Calculated properties

[MGGAC] hexagonal CsVI3 in P63/mmc, #194, neutral vanadium self-interstitial, periodic cell with 30 atoms (remark: not the ground state): total spin magnetic moment of the cell = 16.94 μB, maximum local spin moment = 2.705 μB
[GGA-PBEsol] rhombohedral LaScSe2 in R-3m, #166, (11-20) facet, thickness t = 11.9 Å: work function = 2.73 eV
[r2SCAN+SOC] cubic ZrPtPdIn in F-43m, #216, Sn-on-In substitution, site fraction 1/8: DOS within ~0.4 eV of EF = 0.530 states/eV per atom
[r2SCAN+rVV10] rhombohedral Li2MgCoF6 in R3, #146: maximum local spin moment = 2.767 μB
[r2SCAN+D3(BJ)-ATM] γ-CuTi-type TiAg: DOS within ~0.4 eV of EF = 0.509 states/eV per atom
[r²SCAN] D024 ZrPd3 in P63/mmc, #194: length of lattice vector a = 5.648 Å, c lattice constant = 9.287 Å, mass density = 10.62 g/cm^3, mean distance to the closest neighbouring atom = 2.806 Å, separation of the closest pair of atoms = 2.775 Å [experimental value: a = 5.61 Å (hP16)]
[HISS] orthorhombic ordered SnS0.5Te0.5 in Pmc21, #26, (010) facet, thickness t = 4.6 Å (remark: doubtful: it includes the strain energy of another functional's geometry): E_surf = 0.14 J/m2
[GGA-PBEsol] monoclinic Sr3PbGe2Se8 in C2, #5: electron effective mass = 0.58 m_e